Simulation summary

crystal & space group & case & method & result \\
\hline
NiRhAl₂ & P3m1 & constrained to the NiCuAl₂ lattice & r2SCAN meta-GGA & average nearest-neighbor distance ⟨dNN⟩ 2.436 Å; mean bond length between the Rh site and its 12 nearest neighbours 2.643 Å \\
B₆Sb₅P & P31m & - & GGA-PBEsol & computed band gap Eg 0.70 eV \\